Computed values

With DD-PBE0 on r²SCAN geometries, we obtain for interstitially incorporated Mn in amorphous HfSiO4 (charge +2, mean over cells) (remark: not checked against measurements; a learned potential made the glass) an energy barrier to migrate 10 Å from the most stable site of 1.73 eV.

Calculations on Mo substituting for Al at the Σ5 (210)[001] symmetric tilt grain boundary in RuAl with the CsCl structure (substituting for Al 3.6 Å from the boundary plane, one solute atom per 1.19 nm²) with r²SCAN (remark: not checked against measurements) yield a solute segregation energy, referenced to a substitutional site in bulk RuAl (negative values favour segregation) of 0.40 eV.

With ωB97M-V/C-PCM//B3LYP-D4, we obtain for H3O⁺-assisted Ga–As bond oxidation by H2O2 in aqueous solution for the Ga(OH)2(H2O)-AsH2 cluster model of GaAs (3 further explicit waters, etchant at 1 mol/L, its parts already together, multistep oxidation) (remark: this method missed its lab check; includes the metal's uptake of water; the metal may hold too few waters) an activation free energy ΔG‡ from the isolated reactants to TS1 at 25 °C (H transfer with formation of the Ga-O bond) of -8.3 kJ/mol and a ΔG(INT) relative to isolated reactants (bond unbroken, new metal-bound group other than H₂O, T = 25 °C) of -51.2 kJ/mol.

With harmonic transition-state theory on rev-vdW-DF2, we obtain for BHOC(CF3)(CHC(CF3)(O))(a) → BOC(CF3)(CHC(CF3)(O))(a) + H(a) on iridium(100) (remark: this method missed its lab check on barriers; the saddle is mainly another motion than the bond's breaking) a log10 k_fwd (s⁻¹) at 200 °C of 11.8, a log10 k_fwd (s⁻¹) at 300 °C of 11.9, a log10 k_fwd (s⁻¹) at 400 °C of 12.1 and a log10 of the site-normalized backward rate constant in s⁻¹ at unit coverages, 300 °C of 3.7.